Computed values

MgNi2ScY (#119) was studied in SevenNet-0 (machine-learned potential), where its heat of formation equals -0.3 eV per atom. Pt3S6Te2Ti (#156) was studied in BEEF-vdW, where its heat of formation equals -0.2 eV per atom. BaSr3Mg2Sb2As2 (Cm) was studied in r2SCAN, where its heat of formation equals -1.2 eV per atom. Y3In3ZrTe8 (R-3m) was studied in PET-OMAD-S (machine-learned potential), where its heat of formation equals -0.9 eV per atom. Mg2ScSn (P4/mmm) was studied in RPA@r2SCAN, where its heat of formation equals -0.4 eV per atom. F6SnZr (#225) was studied in PBEsol, where its heat of formation equals -3.2 eV per atom. Al4N3P (#8) was studied in HSE06, where its heat of formation equals -1.0 eV per atom. Within HSE06, BaAg2SiSe4 (I-42m) is found to have a heat of formation of -0.9 eV per atom. CdCu2O4Zn (#121) was studied in PBEsol, where its heat of formation equals -0.9 eV per atom. N4Sc2ZnZr (#82) was studied in HSE06, where its heat of formation equals -1.3 eV per atom. Within TPSS, Ti3NbPdPt (I4/mmm) (remark: doubtful: it includes the strain energy of another functional's geometry) is found to have a heat of formation of -0.5 eV per atom. CdMg5S4Te2 (#156) was studied in SevenNet-0 (machine-learned potential), where its heat of formation equals -1.1 eV per atom. Within LDA+SOC, B8ScV3 (#191) (remark: doubtful: it includes the strain energy of another functional's geometry) is found to have a heat of formation of -0.9 eV per atom. AsF3O4Sn3 (#146) was studied in r2SCAN+rVV10, where its heat of formation equals -1.8 eV per atom. AsGaInP (#6) was studied in PBEsol, where its heat of formation equals -0.3 eV per atom. Within PET-MAD-S 1.6 (machine-learned potential), Ag3Au2 (#166) is found to have a heat of formation of 0.0 eV per atom. Within MS-B86bl, AgAsCl6Fr2 (#225) is found to have a heat of formation of -1.1 eV per atom. Br2OSn2 (#12) was studied in rVV10, where its heat of formation equals -1.2 eV per atom. Within r2SCAN, SSr3Te2 (#139) is found to have a heat of formation of -2.1 eV per atom. Within LDA, Rb2SiH6 (Fm-3m) is found to have a heat of formation of -0.3 eV per atom. Within rVV10, Ga2O6SnZn (#164) is found to have a heat of formation of -1.7 eV per atom. Within r2SCAN, AgF6RbTi (#149) is found to have a heat of formation of -3.0 eV per atom. Ga6ScY2 (#191) was studied in r2SCAN, where its heat of formation equals -0.7 eV per atom. Nb3O12Ta3Zr2 (#1) was studied in r2SCAN, where its heat of formation equals -2.9 eV per atom.